low-cristobalite SiO2(101) with 4.9 single silanol groups per square nanometre, reaction O-Hf(NEt2)3* → O-Hf(NEt2)(NEtCHMe)* + HNEt2 (hydrogen transfer between ligands; following O-H* + Hf(NEt2)4 → O-Hf(NEt2)3* + HNEt2; the grafted Hf is bonded to one O and one OH of the surface), 1.63 nm² cell | RPBE//r2SCAN+rVV10 (remark: not checked against measurements; other bonds change too) | reaction energy (to the separated products) 0.69 eV | reaction energy (to the adsorbed products, before desorption) 0.87 eV | desorption energy of the gaseous product -0.18 eV
reaction Ru(C2H5)Cp(CO)2* → RuCp(CO)2* + C2H5* on Ru(10-11) | rev-vdW-DF2 (remark: this method puts whole depositions too far uphill) | reaction energy (each species adsorbed separately) -1.48 eV
wurtzite CoO(0001) with 5.7 bridging OH per nm² (a model of cobalt's native oxide), reaction O-H* + Ru(tmm)(CO)3 → O-Ru(CO)3(tmm·H)* (Ru(tmm)(CO)3 = tricarbonyl(trimethylenemethane)ruthenium), 1.40 nm² cell | r2SCAN+rVV10 (remark: not checked against measurements) | reaction energy (from the separated reactants to the adsorbed products) -0.55 eV
Si(100)-(2×1), with one Cl on each dimer atom, reaction SnCl4 → SnCl3* + Cl* (opening one of the surface's Si-Si bonds), 1.18 nm² cell | r2SCAN+rVV10 (remark: not checked against measurements) | reaction energy (from the separated reactants to the adsorbed products) 1.30 eV
reaction CpH* → (Cp)* + H* on Ni-terminated δ-Ni2Si(100) (axes b < a < c) | optB88-vdW//rev-vdW-DF2 (remark: not checked against measurements) | reaction energy (each species adsorbed separately) 0.43 eV
HF* + O* -> OH* + F* step on the Ir(111) slab | rev-vdW-DF2 (remark: not checked against measurements) | reaction energy (each species adsorbed separately) 0.18 eV
Langmuir–Hinshelwood step TiHCl3* + H* → TiCl3* + H2* on the Al-terminated (110) face of γ-TiAl | optB88-vdW//rev-vdW-DF2 (remark: this method puts whole depositions too far uphill) | reaction energy (each species adsorbed separately) 1.07 eV
a-Si3N4 with 4.3 NH2/nm² and 4.3 NH/nm², reaction [C5H7O2]* + Ru(cymene)(chd) → [C5H7O2]Ru(cymene)* + chd (Ru(cymene)(chd) = (1,3-cyclohexadiene)(p-cymene)ruthenium) at a full inhibitor layer of acetylacetone (enol) (bound by Hacac + NH2* → C5H7O2* + NH3; 3.4 per nm²), 1.16 nm² cell | HSE06-D3(BJ)//r2SCAN+rVV10 (remark: not checked against measurements; its edge-sharing tetrahedra may be unusually reactive; one patch of a glass that a learned potential made; the slab has a lower form) | reaction energy (from the separated reactants to the separated products) 2.42 eV